indium (No. 64) by PBE => density of states N(E) averaged over approximately EF ± 0.4 eV 0.294 states/eV per atom
Hf4CN3 (No. 12), initially C2/m, polymorph 1 by r²SCAN+rVV10 => density of states N(E) averaged over approximately EF ± 0.4 eV 0.243 states/eV per atom
Ti4S3Se4Te (No. 156) by rev-vdW-DF2 => density of states N(E) averaged over approximately EF ± 0.4 eV 0.489 states/eV per atom
VHf2C3 (No. 11) by r2SCAN => density of states N(E) averaged over approximately EF ± 0.4 eV 0.309 states/eV per atom, energy relative to the ordered P2/m structure -32.59 meV/atom
Nb2TiVO8 (Cm), +1.5% uniaxial strain along [001], other dimensions held by LDA => density of states N(E) averaged over approximately EF ± 0.4 eV 0.444 states/eV per atom, spin polarisation near the Fermi level 47.17 %, highest spin moment of any atom 1.250 Bohr magnetons, strain energy Es 2.360 meV/atom, stress along the uniaxial loading direction (positive for tension) 4.011 GPa
W3NbS8 (No. 187) by PBE+D3(BJ) (remark: doubtful) => density of states N(E) averaged over approximately EF ± 0.4 eV 0.187 states/eV per atom
Li2VSe2 (P-4m2), P-4m2 order with 67% unlike pairs by PBE => density of states N(E) averaged over approximately EF ± 0.4 eV 0.415 states/eV per atom, spin polarisation near the Fermi level 89.45 %, highest spin moment of any atom 2.382 Bohr magnetons
Sn4VS9Se (No. 156) by PBEsol => density of states N(E) averaged over approximately EF ± 0.4 eV 0.193 states/eV per atom, spin polarisation near the Fermi level 76.12 %, highest spin moment of any atom 1.202 Bohr magnetons
Al7Co4Ir (No. 47) by PBE => density of states N(E) averaged over approximately EF ± 0.4 eV 0.632 states/eV per atom
Ni5Pt3IrFe3 (No. 47) by revPBE => density of states N(E) averaged over approximately EF ± 0.4 eV 1.004 states/eV per atom, spin polarisation near the Fermi level -39.07 %, highest spin moment of any atom 3.035 Bohr magnetons
PtCoFe2 (No. 38), uniaxial [001] strain of +1.5% by r2SCAN => density of states N(E) averaged over approximately EF ± 0.4 eV 0.747 states/eV per atom, spin polarisation near the Fermi level -66.58 %, highest spin moment of any atom 3.186 Bohr magnetons
Pb8C7Ge (No. 156) by LDA => density of states N(E) averaged over approximately EF ± 0.4 eV 0.199 states/eV per atom
Ga4Al2N5Sb (Pm) by LAK (remark: doubtful) => density of states N(E) averaged over approximately EF ± 0.4 eV 0.091 states/eV per atom
rhenium ditelluride (No. 205) by LDA (remark: doubtful) => density of states N(E) averaged over approximately EF ± 0.4 eV 1.023 states/eV per atom
NaNiO2 (Cmcm), no spin by r2SCAN (remark: doubtful: the average over energy may be far from the value at the Fermi level itself, and can even change the other way) => density of states N(E) averaged over approximately EF ± 0.4 eV 0.633 states/eV per atom
Ni4CoNb3Si4 (No. 6) by PBE => density of states N(E) averaged over approximately EF ± 0.4 eV 0.709 states/eV per atom
Hf6SnGe7 (No. 12) by PBEsol => density of states N(E) averaged over approximately EF ± 0.4 eV 0.568 states/eV per atom
TaAl4C4 (No. 164) by rev-vdW-DF2 => density of states N(E) averaged over approximately EF ± 0.4 eV 0.110 states/eV per atom
Mo5B6 (No. 65), at the lattice parameters of Ta5B6 by PBEsol => density of states N(E) averaged over approximately EF ± 0.4 eV 0.472 states/eV per atom
Ni3C (Pnma) by LDA => density of states N(E) averaged over approximately EF ± 0.4 eV 0.680 states/eV per atom
thiospinel Ti2CuS4 (No. 227), ε_biax = -2% in the (001) plane by PBE (remark: doubtful) => density of states N(E) averaged over approximately EF ± 0.4 eV 0.471 states/eV per atom
Mo5W3N8 (No. 164) by TPSS (remark: doubtful: the cells may differ in a second way, such as a distortion that only some of them made, so their differences needn't come from the stated change) => density of states N(E) averaged over approximately EF ± 0.4 eV 0.445 states/eV per atom
RuNi3Si8 (Cmmm) by r2SCAN => density of states N(E) averaged over approximately EF ± 0.4 eV 0.206 states/eV per atom
GePtS2Se2 (No. 156) by PBE+rVV10L (remark: doubtful: the average over energy may be far from the value at the Fermi level itself, and can even change the other way) => density of states N(E) averaged over approximately EF ± 0.4 eV 0.188 states/eV per atom